Within r²SCAN, tetragonal BaTe₂ (barium ditelluride) [I4/mcm, No. 140] (+1% biaxial strain in the (001) plane) (remark: without LO-TO splitting) is found to have an ω_max(Γ) of 178 cm-1. A freestanding sheet of Pt₃SSe₂Te₃ was studied in GGA-PBEsol (remark: doubtful), where its density of states N(E) averaged over approximately E_F ± 0.2 eV equals 0.269 states/eV per atom. Within PET-OMAD-S (machine-learned potential), hexagonal Cd₃B₂Pb₃C₂ [P6̄m2, No. 187] is found to have a lowest ω_opt(Γ) (< 0 if imaginary) of -41.49 cm-1. rhombohedral CoNiTi₂O₆ [R3, No. 146] (+1.5% uniaxial strain along [0001], other dimensions held) was studied in GGA-PBEsol, where its net spin moment equals 0.50 μB/atom. orthorhombic SnPbGe₂ [Pmm2, No. 25] (-2.4% biaxial strain in the (100) plane) was studied in GGA-PBEsol, where its lowest ω_opt(Γ) (< 0 if imaginary) equals 17.87 cm-1. Within GGA-PBEsol, rhombohedral SbTe₃ [R3m, No. 160] (at 2 GPa) is found to have a density of states N(E) averaged over approximately E_F ± 0.2 eV of 0.613 states/eV per atom and an average electron speed at the Fermi level of 8.043 10⁵ m/s. Within MACE-MPA-0 (machine-learned potential), orthorhombic TaW [Cmmm, No. 65] is found to have an atomic volume of 17.0 Å3/atom. BaZrNi10 [P6/mmm] was studied in GGA-PBE, where its heat of formation equals -0.05 eV/atom. orthorhombic PbSi₅Ge₆ [Pmm2, No. 25] was studied in GGA-PBEsol, where its heat of formation equals 0.09 eV/atom. TaW2Mo2 [Cm] was studied in EAM (force field), where its compression modulus equals 263 GPa. Within r²SCAN, orthorhombic ordered Ag₂S₀.₅Se₀.₅ [Amm2, No. 38] (remark: doubtful: it relaxed to a cell whose proportions differ from the given one's by over 8%) is found to have a calculated bandgap of 1.25 eV. Sr6N2BiP [Fm-3m] was studied in HSE06@PBE, where its calculated E_g^dir equals 1.381 eV.